Q: What does transition-state theory on optB88-vdW//r2SCAN+rVV10 give for (cyclopentadienyl)indium adsorbed on a full inhibitor layer of (dimethylamino)trimethylsilane (bound by SiMe3(NMe2) + H* → SiC3H9* + C2H7N; 2.8 per nm²) on amorphous SiO₂ with 4.1 OH per 100 Å² of surface (1.45 nm² cell) (remark: not checked against measurements; one patch of a glass that a learned potential made; the slab has a lower form; with estimated vibrations)?
A: The molecular desorption activation energy from the local Arrhenius slope at 250 °C is 0.47 eV, the common logarithm of k_des in s⁻¹ for the molecularly adsorbed species leaving intact at 150 °C is 10.5, the common logarithm of k_des in s⁻¹ for the molecularly adsorbed species leaving intact at 250 °C is 11.6 and the common logarithm of k_des in s⁻¹ for the molecularly adsorbed species leaving intact at 350 °C is 12.3.